r²SCAN molecular dynamics run on hydroxylated anatase TiO2(001), with 4.7 terminal OH per nm², recoil ejection of OH from the surface, surface-normal impulse toward the vacuum on all of OH, linked to the slab by 1 O–Ti bond, its O located 0.75 Å below the uppermost atom, 1.28 nm² cell at 0 K (remark: not checked against measurements; the threshold for a recoil of one of its atoms alone could be quite different) finished: minimum recoil energy for ejection = 5.60 eV, ratio of threshold recoil energy to frozen-atom removal energy = 1.08
r2SCAN run on Br impurity at the Σ9 (114)[1-10] symmetric tilt grain boundary in body-centered cubic Mo, most favorable interstitial site, 1 solute per 0.84 nm² of boundary (remark: this method missed its lab check) finished: segregation energy relative to a substitutional site in bulk Mo (negative = favorable segregation) = -1.83 eV
binary-encounter-Bethe (BEB) theory on G0W0 levels//ωB97X-D3(BJ) run on gaseous GeCl3, name: trichlorogermyl radical (remark: not checked against measurements) finished: ⟨σ_ion v⟩ for Maxwellian electrons at kT_e = 2 eV = 2.6e-16 m³/s, ⟨σ_ion v⟩ for Maxwellian electrons at kT_e = 3 eV = 2.5e-15 m³/s, ⟨σ_ion v⟩ for Maxwellian electrons at kT_e = 5 eV = 1.8e-14 m³/s, ⟨σ_ion v⟩ for Maxwellian electrons at kT_e = 10 eV = 9.6e-14 m³/s
r²SCAN+rVV10 run on α-Al2O3(0001), hydroxylated, 15.3 bridging OH groups/nm², reaction O-H* + Ga2Cl6 → O-Ga2Cl5* + HCl (first ligand exchange), slab model with a 1.37 nm² lateral cell (remark: not checked against measurements; other bonds change too) finished: energy change on going from the separated reactants to the separated products = -1.02 eV, energy of reaction from isolated reactants to adsorbed products, before any product desorbs = -1.77 eV, energy needed to release the adsorbed product into the gas phase = 0.74 eV
r²SCAN+rVV10 run on clean Pt(111), O atom (bonded to H and C) of intact adsorbed acetic acid, surface coverage 0.94 nm⁻² finished: interatomic distance between bonded O and H atoms = 1.00 Å, interatomic distance between bonded O and C atoms = 1.30 Å, vertical distance above the highest heavy atom of the adsorbate-free surface = 2.9 Å
G0W0@ωB97X-D3(BJ)//ωB97X-D3(BJ) run on gaseous Hf(NMe2)(OH)3, name: (dimethylamido)trihydroxohafnium (remark: not checked against measurements) finished: binding energy of the occupied level numbered 7 from the HOMO, degenerate sets counted once = 13.6 eV, binding energy of the occupied level numbered 8 from the HOMO, degenerate sets counted once = 14.9 eV, binding energy of the occupied level numbered 9 from the HOMO, degenerate sets counted once = 15.2 eV, binding energy of the occupied level numbered 10 from the HOMO, degenerate sets counted once = 15.5 eV, binding energy of the occupied level numbered 11 from the HOMO, degenerate sets counted once = 16.3 eV, binding energy of the occupied level numbered 12 from the HOMO, degenerate sets counted once = 16.9 eV
r²SCAN+rVV10 run on hydroxylated monoclinic HfO2(-111), with 2.3 terminal OH and 2.3 bridging OH per nm², band of the bend of OH bonded to two Hf (the highest in wavenumber of 7 such; one mode per cell) at the reacting site before the step O-H* + O-Hf(OH)3* → (O)2Hf(OH)2* + H2O (earlier: HfCl4 binds at O-H and loses Cl as HCl, then H2O replaces the grafted group's Cl with OH, releasing HCl (three times)), 1.3 nm² cell (remark: such values missed their lab check in r2SCAN+rVV10) finished: harmonic frequency = 1096 cm⁻¹, vibrational wavenumber in the harmonic approximation with hydrogen exchanged for deuterium = 794 cm⁻¹
r²SCAN-D4/SMD//B3LYP-D4 run on reaction of water with Ge(OH)F2-OSiH3 (SiGe oxide cluster model) that breaks the Ge–O bond in aqueous solution, associative pathway in pure water, 3 extra explicit H2O (remark: this method missed its lab check; the change with temperature is unreliable) finished: log10 k (Eyring, per bond, k in s⁻¹, 80 °C, pure water) = 8.2, log10 k (Eyring, per bond, k in s⁻¹, 160 °C, pure water) = 9.0
PBEsol on r²SCAN geometries run on NbAl3 in I4/mmm, point defect Ta_Nb, Δμi ≤ 0 and vacancy E_f ≥ 0 as the only bounds on the rich limits, no limits from other compounds (remark: not checked against measurements) finished: solution energy of Ta under Nb-rich conditions, relative to bulk Ta = 0.41 eV, solution energy of Ta under Al-rich conditions, relative to bulk Ta = -1.29 eV
rev-vdW-DF2 run on 2×1 reconstruction of clean Si0.5Ge0.5(001), band of the antisymmetric Si-H stretch of SiH2 bonded to two Si (one mode per cell) at the reacting site after the step Si2H6(g) → Si2H5* + H* (at the two atoms of one dimer (bare Si and bare Si)), computational cell 2.5 nm² in area (remark: not checked against measurements; the product may have lower forms) finished: infrared intensity I⊥ (per cell, field perpendicular to the surface plane) = 0.5 km/mol
HSE06 run on O vacancy with added 2 H near the interface of SiO2 on Si(001) (model 3), in the silicon, 0.3 Å away from interface 1 (remark: one site in one model; not checked against measurements) finished: binding energy (positive if bound) relative to 2 separate atoms of interstitial H 8.3 Å into the Si (Fermi level at the VBM of Si) = 2.18 eV, binding energy (positive if bound) relative to 2 separate atoms of interstitial H 8.3 Å into the Si (Fermi level at mid-gap of Si) = 3.31 eV, binding energy (positive if bound) relative to 2 separate atoms of interstitial H 8.3 Å into the Si (Fermi level at the CBM of Si) = 2.96 eV
r²SCAN+rVV10 run on clean RuO2(110), reaction InMe3 → InMe2* + Me* (dissociative adsorption), slab model with a 1.18 nm² lateral cell (remark: this method missed its lab check on barriers; no saddle was found; r2SCAN+rVV10's magnetism here may be an artefact) finished: Ea from the start of the path = 0.00 eV